First-principles data

We ran PBEsol on Cu3TeSe (P4mm, #99) (1 + 1 superlattice) and found that its DOS near EF (about ±0.4 eV) is 0.397 states/eV per atom.